Computed values

At the optB88-vdW//rev-vdW-DF2 level, the NH adlayer on the Mo/Si-terminated (110) surface of tetragonal MoSi₂ (A = 1.25 nm²) (remark: not checked against measurements; the surface itself rearranges) shows an E_f per adsorbate at 11.2 nm⁻² (average, referenced to NH₃(g) and H₂(g)) of -0.17 eV.